CaSrAsI (space group #25) was studied in PET-OMAD-S (machine-learned potential), where its Hill-averaged shear modulus G_H equals 3.13 GPa, its Hill Young's modulus E_H equals 8.95 GPa, its ν_VRH equals 0.430, its aggregate compressional wave velocity V_P equals 2.836 km/s, its polycrystalline shear wave velocity equals 0.994 km/s and its Debye temperature Θ_D from the average sound velocity equals 95.84 K.

Within LDA, GeO2 (space group #205) (cell parameters taken from RuO2) is found to have a Hill-averaged shear modulus G_H of 133.1 GPa, a Hill Young's modulus E_H of 325.6 GPa, an elastic stiffness coefficient c11 of 368.0 GPa, an elastic stiffness coefficient c12 of 110.2 GPa and an elastic stiffness coefficient c44 of 135.9 GPa. Experiment gives unstrained GeO2 (amorphous) a Young's modulus of 43 GPa. Experiment gives unstrained GeO2 (tetragonal, P42/mnm) a shear modulus of 150 GPa (isotropic average).

PbZrBa2O6 (space group #123) was studied in LDA, where its Hill-averaged shear modulus G_H equals 86.50 GPa, its Hill Young's modulus E_H equals 218.7 GPa, its elastic stiffness coefficient c11 equals 267.3 GPa, its elastic stiffness coefficient c12 equals 114.2 GPa and its elastic stiffness coefficient c13 equals 82.54 GPa.

Within PET-OMat-S+D3(BJ) (machine-learned potential), Bi6TeSe5 (space group #156) is found to have a Hill-averaged shear modulus G_H of 17.25 GPa, a Hill Young's modulus E_H of 45.03 GPa, an elastic stiffness coefficient c11 of 63.82 GPa, an elastic stiffness coefficient c12 of 20.93 GPa, an elastic stiffness coefficient c13 of 31.75 GPa and an elastic stiffness coefficient c33 of 49.97 GPa.

simple cubic Bi (space group Pm-3m) was studied in PET-MAD-S 1.6 (machine-learned potential), where its Hill-averaged shear modulus G_H equals 23.42 GPa, its Hill Young's modulus E_H equals 60.14 GPa, its elastic stiffness coefficient c11 equals 118.5 GPa, its elastic stiffness coefficient c12 equals 10.43 GPa and its elastic stiffness coefficient c44 equals 12.32 GPa. Measurements on Bi (R-3m) find a shear modulus of 12 GPa (static) and a Young's modulus of 31.7 GPa (in tension).

Within PBE, Sc2CuInO4 (space group #187) is found to have a Hill-averaged shear modulus G_H of 53.34 GPa, a Hill Young's modulus E_H of 139.5 GPa, an elastic stiffness coefficient c11 of 203.4 GPa, an elastic stiffness coefficient c12 of 59.66 GPa, an elastic stiffness coefficient c13 of 67.34 GPa and an elastic stiffness coefficient c33 of 315.2 GPa.

Within PET-MAD-S 1.6 (machine-learned potential), Zn3STe2 (space group #139) is found to have a Hill-averaged shear modulus G_H of 26.30 GPa, a Hill Young's modulus E_H of 65.43 GPa, an elastic stiffness coefficient c11 of 99.35 GPa, an elastic stiffness coefficient c12 of 30.35 GPa, an elastic stiffness coefficient c13 of 28.88 GPa and an elastic stiffness coefficient c33 of 42.42 GPa.

Within GFN1-xTB (tight binding), alpha-Sn (space group Fd-3m) is found to have a Hill-averaged shear modulus G_H of 17.12 GPa, a Hill Young's modulus E_H of 46.81 GPa, an elastic stiffness coefficient c11 of 74.52 GPa, an elastic stiffness coefficient c12 of 50.67 GPa, an elastic stiffness coefficient c44 of 21.82 GPa and a ν_VRH of 0.367. In experiments on it, the C11 is 69 GPa (gray tin, 300 K), the C12 is 29 GPa (diamond) and the C44 is 36.2 GPa (semiconducting form). In experiments on Sn (I41/amd), the shear modulus is 18 GPa (cast), the Young's modulus is 55 GPa (298 K) and the Poisson's ratio is 0.33 (293 K, annealed).